HSE06 run on wurtzite aluminum nitride, vacancy-gallium pair (VN–GaAl), charge 0, spin 1/2, about C1 symmetry, nucleus: Al with 3 N at 1.89 to 1.91 Å, 2.96 Å from the atom with the most spin (remark: rough, as it's sensitive to the k-mesh; the isotropic part lacks core polarization) finished: a_iso(²⁷Al) = -28.4 MHz, ²⁷Al dipolar hyperfine coupling b (A_∥ = a_iso + 2b) = 3.65 MHz
r2SCAN on HSE06 geometries run on sapphire (aluminum oxide), nitrogen-magnesium pair (NO–MgAl), charge -1, spin 1/2, about C1 symmetry, nucleus: Al with 5 O at 1.88 to 1.97 Å and 1 N at 1.96 Å, 1.96 Å from the atom with the most spin (remark: the isotropic part lacks core polarization) finished: a_iso(²⁷Al) = -15.9 MHz, ²⁷Al dipolar hyperfine coupling b (A_∥ = a_iso + 2b) = 1.36 MHz